Computed values

Q: What does DD-PBE0 on r²SCAN geometries give for an extra Rh atom in amorphous CaMgSi2O6 (charge +1, Fermi level at mid-gap, mean over cells' lowest sites) (remark: not checked against measurements; a learned potential made the glass)?
A: The incorporation energy relative to an isolated Rh atom is -2.52 eV.

Q: What does r²SCAN give for Ti2AlC in P63/mmc (MAX-phase structure, in tension along [10-10], other stresses relaxed) (remark: past the first instability in r2SCAN)?
A: The length of the most stretched Ti–C bond at 15% tensile strain is 2.351 Å, the length of the most stretched Ti–C bond at 17.5% tensile strain is 2.403 Å, the length of the most stretched Ti–C bond at 20% tensile strain is 2.462 Å, the length of the most stretched Ti–C bond at 22.5% tensile strain is 2.523 Å and the length of the most stretched Ti–C bond at 25% tensile strain is 2.586 Å.

Q: What does HSE06 give for a Mo_{Ga} center in monoclinic gallium(III) oxide (charge 0, spin 3/2, on the Ga site with 6 O at a mean 2.00 Å, about Cs symmetry, nucleus: Ga with 6 O at 1.93 to 2.09 Å, 3.12 Å from the atom with the most spin, mean of 2 alike) (remark: the isotropic part lacks core polarization)?
A: The ⁶⁹Ga A-tensor eigenvalue of least magnitude is 33.4 MHz, the middle principal value of A(⁶⁹Ga) by magnitude is 33.5 MHz and the largest-magnitude principal value of the ⁶⁹Ga hyperfine tensor is 35.8 MHz.

Task: estimate the r²SCAN on HSE06 geometries result for Zr on Y's site in cubic Y2O3 in Ia-3 (charge 0, spin 1/2, on the Y site with 6 O at a mean 2.28 Å, about C3 symmetry, nucleus: Y with 6 O at 2.24 to 2.34 Å, 3.81 Å from the atom with the most spin, mean of 3 alike) (remark: hardly checked against measurements for such a metal; the isotropic part lacks core polarization).
Answer: isotropic part of the ⁸⁹Y hyperfine tensor 0.04 MHz and ⁸⁹Y uniaxial hyperfine constant (A∥ − a_iso)/2 -1.21 MHz

Q: What does LAK on r²SCAN geometries give for an In atom (bonded to 5 O; 3.72 Å from the defect) at an O vacancy holding two H (charge +2; as one H on metal and a hydroxyl; the missing O was bonded to 4 In; nearest metals In at 1.9 Å, In at 2.0 Å, In at 2.4 Å, In at 2.6 Å and In at 3.3 Å) in amorphous In-Zn-O with In:Zn = 2:1 (remark: such values missed their lab check, which had only other elements; a learned potential made the glass; includes a lasting rearrangement of the glass)?
A: The C_Q (e²qQ/h) of ¹¹⁵In is -169 MHz.

Task: estimate the HSE06 ΔSCF on r²SCAN+rVV10 geometries result for a surface Hf atom (bonded to 5 O, and to N of the adsorbate; 0.8 Å below the adsorbate-free surface's top heavy atom) beside reacted SiH(NMe2)3 (split into C4H13N2Si (on Hf and O) and C2H6N (on Hf)) on clean monoclinic HfO2(001) surface (coverage 0.95 per nm²) (remark: its lab check passed, but had no case like this; the surface is metastable, as it has a lower form; its calibration, in a metal, may not carry over; other products may be lower; less sure for a transition metal in a compound).
Answer: Hf 4f7/2 binding energy (referenced to the vacuum level of the adsorbate-free surface, calibrated to one measured line) 21.93 eV

Q: What does harmonic transition-state theory on RPBE//rev-vdW-DF2 give for the TiSi2(111) surface reaction SiH3CH3* → SiH2CH3* + H* (C54 structure, Si-terminated slab, 10.3 at./nm² of preadsorbed Cl) (1.36 nm² cell) (remark: the layer has a lower arrangement that the search missed; the barrier may be too high, as the path starts above the reactants' lowest state; the surface itself rearranges; counts from the reactant's rearranged layer; the top may be too high, as its layer is in a higher form than the reactant's; may include a further rebuilding of the surface)?
A: The base-10 logarithm of the reaction probability per incident gas molecule at 300 °C, if not blocked by the layer is -24.9.

Q: What does r²SCAN give for the Mg_{Ga}–H_{i} center in zinc-blende gallium arsenide (charge 0, Cs symmetry, local vibrational mode: the 4th highest of 5, mainly a stretch of As-Mg) (remark: the cell may be too small)?
A: The ω_harm is 362 cm^-1 and the harmonic mode frequency ω (defect Mg as ²⁶Mg instead of ²⁴Mg) is 351 cm^-1.

Q: What does DD-r²SCAN give for a Fe_{Ti} center in rutile (titanium dioxide) (net spin 3 μB at charge +1 and 4 μB at charge 0) (remark: one charge is never the lowest (negative U); the spin is unsure; depends on the cell's size; such values missed their lab check)?
A: The vertical optical emission energy, conduction band to defect, charge +1 before capture is 1.77 eV.

Task: estimate the RPBE on r²SCAN geometries result for vacancy-assisted calcium migration in tantalum diboride in P6/mmm, #191 (on Ta's site, paired with a vacancy of Ta) (remark: the same calculation in r2SCAN missed its lab check).
Answer: Ea for diffusion at constant cv 6.19 eV

Q: What does PBEsol ΔSCF on HSE06 geometries give for a Si atom (bonded to 2 O at 1.64 to 1.67 Å, 1 C at 1.94 Å and 1 Si at 2.50 Å; 1.4 Å from the defect's centre; 1.3 Å into the amorphous SiO2 from the interface at the C face (000-1) of 4H-SiC) at an O vacancy (charge 0; 1.7 Å into the amorphous SiO2 from the interface at the C face (000-1) of 4H-SiC) in a stack of atomistic model 3 of SiO2 on the basal planes of 4H-SiC (remark: atoms' shifts narrowly missed their lab check; one small model of the interface; the frozen core made Si's shifts 12% too large in test molecules; includes this model's interface dipole)?
A: The Si 2p binding energy shift with respect to the average in the interior of defect-free 4H-SiC is 1.27 eV, the ΔE_init(Si 2p) relative to the mean binding energy inside defect-free 4H-SiC is 0.92 eV and the screening contribution to the Si 2p binding-energy shift, referenced to the average peak position inside the 4H-SiC without the defect is 0.35 eV.

Task: estimate the r²SCAN+rVV10 result for rock salt AlN with Zn on 4.17% of the cation sites and Sn on 4.17% of the cation sites (stress-free, one quasi-random Al44Zn2Sn2N48 cell).
Answer: effective coordination number (ECN) of N 5.9 and average bond length of N 2.034 Å

Task: estimate the HSE06 result for the Ti_{Al}–Zr_{Al} center in wurtzite aluminum nitride in P6_3mc, #186 (charge -1, spin 1/2, about Cs symmetry, nucleus: Ti with 4 N at 2.01 to 2.09 Å, part of the defect, 2.66 Å from the atom with the most spin) (remark: transition-metal guests' couplings missed their lab check; the ground state is unsure).
Answer: principal value of A(⁴⁷Ti) with the smallest magnitude 1.08 MHz, intermediate-magnitude principal value of the ⁴⁷Ti hyperfine tensor -2.87 MHz, principal value of A(⁴⁷Ti) with the largest magnitude -22.5 MHz and core-polarization contribution to the ⁴⁷Ti isotropic hyperfine coupling -2.56 MHz

Q: What does ωB97M-V//ωB97X-D3(BJ) give for gaseous Cr(CO)4(NH3) (name: amminetetracarbonylchromium) (remark: not checked against measurements; far from the other functionals; the double hybrid and the other functionals disagree; a ground state's spin is unsure)?
A: The adiabatic ionization energy is 6.40 eV.

Q: What does HSE06 on r²SCAN geometries give for α-Ga2O3 (R-3c) with Hf/(Hf+Ga) = 6.25% (2.6×10²¹ cm⁻³) (periodic array of neutral dopants, at the undoped r2SCAN lattice, no spin-orbit coupling) (remark: not checked against measurements)?
A: The Fermi level position above the CBM (pristine host, same electron density, compensating jellium) is 1.926 eV.

Q: What does r²SCAN give for an O atom (bonded to 1 In and 2 Ga; 3.47 Å from the defect) at interstitial H (charge -1; as a hydroxyl; nearest metals Ga at 2.5 Å, In at 2.7 Å, In at 2.9 Å, In at 2.9 Å and In at 3.0 Å) in amorphous oxide with a metal composition of In:Ga:Zn = 3:2:1 (remark: such values missed their lab check; a learned potential made the glass; it may ionize in a larger cell; metals trap two of the electrons, and in HSE06 such forms are almost never as stable as charge +1; includes a lasting rearrangement of the glass)?
A: The oxygen-17 quadrupolar coupling C_Q is -4.33 MHz and the quadrupole asymmetry parameter η is 0.83.

Q: What does r²SCAN give for an Y-decorated O vacancy (2 Y for 2 adjacent Hf) near the interface of m-HfO2(001) on a-SiO2 (0.2 Å into the monoclinic HfO2 from interface 1) (remark: one site in one model; shallow levels aren't counted; the defect moves or rebonds away from this site)?
A: The stable charge q for EF at the VBM of monoclinic HfO2 is 0.00 e and the charge state of lowest formation energy, Fermi level at the CBM of monoclinic HfO2 is -2 e.

Task: estimate the r²SCAN result for a Ga atom (with a share of the trapped electrons; neighbours O at 1.78, 1.93 and 1.94 Å; nearest metal Ga at 2.39 Å; 2.5 Å from the defect) at an O vacancy holding one H (charge -1; as H on metal; the missing O was bonded to 3 Ga; nearest metals Ga at 1.9 Å, Ga at 2.2 Å, Ga at 2.5 Å, Ga at 2.5 Å and Ga at 2.9 Å) in amorphous In-Ga oxide (In:Ga = 1:2) (remark: not checked against measurements; a learned potential made the glass; metals trap two of the electrons, and in HSE06 such forms are almost never as stable as charge +1; includes a lasting rearrangement of the glass; without the cell's charged background, about 0.2 eV higher per unit of positive charge; with the core hole its sign may differ).
Answer: initial-state Ga 1s core-level binding energy shift relative to the Ga average in the defect-free film -0.46 eV and initial-state ΔBE(Ga 1s) vs. the same atom without the defect -0.26 eV

Q: What does r²SCAN+rVV10 give for iPrOH adsorbed on Si(111), with one Cl on each top Si atom (coverage 0.87 per nm², intact) (remark: not checked against measurements)?
A: The E_slab+ads − E_slab − E_ads,free is -0.27 eV.

Q: What does rev-vdW-DF2 give for acetic acid on the clean TaC(100) surface (coverage 0.78 per nm², intact)?
A: The shortest bond length between an O atom of the adsorbate and an Ta atom of the surface is 2.06 Å.

Task: estimate the binary-encounter-Bethe (BEB) theory on Hartree-Fock orbitals with an ωB97M-V threshold result for gaseous PF2Cl (name: chlorodifluorophosphine) (remark: this method missed its lab check).
Answer: maximum total electron ionization cross section σ_max 7.23 Å²

Task: estimate the ωB97M-V/SMD//B3LYP-D4 result for the first intermediate in the aqueous cleavage of the Si-O bond of Si(OH)3-OGe(OH)3 (a cluster model of SiGe's oxide) by HF2⁻ with NH4⁺ (3 further explicit waters, etchant at 1 mol/L, its parts already together, associative path; at this point: adduct).
Answer: Wiberg bond order between the central Si and the leaving O 0.50, IAO charge on the central Si atom 1.91 e, intrinsic atomic orbital (IAO) charge of the departing oxygen -0.92 e and new-bond Si–F Wiberg index 0.49

Q: What does harmonic transition-state theory on rev-vdW-DF2 give for the reaction Ru(Me-amd)2(CO)2* → Ru(CH3NC(CH3)NCH2)(Me-amd)(CO)2* + H* on Ru(10-15) precovered with 5.9 CO per nm² (1.69 nm² cell, Me-amd: N,N'-dimethylacetamidinate) (remark: this method missed its lab check on clean surfaces' barriers; may be too fast, as any rise to the separated fragments isn't counted)?
A: The log10(kf/s⁻¹) at 200 °C is 6.2, the log10(kf/s⁻¹) at 300 °C is 7.5 and the log10(kf/s⁻¹) at 400 °C is 8.4.

Task: estimate the LAK on r²SCAN geometries result for a Zn atom (bonded to 4 O; 2.54 Å from the defect) at interstitial H (charge -1; as a hydroxyl; nearest metals In at 2.5 Å, In at 2.5 Å, Zn at 2.5 Å, In at 2.8 Å and In at 3.0 Å) in amorphous In-Ga-Zn oxide (In:Ga:Zn = 4:1:1) (remark: such values missed their lab check; a learned potential made the glass; metals trap two of the electrons, and in HSE06 such forms are almost never as stable as charge +1; includes a lasting rearrangement of the glass).
Answer: QCC C_Q for Zn-67 -22.1 MHz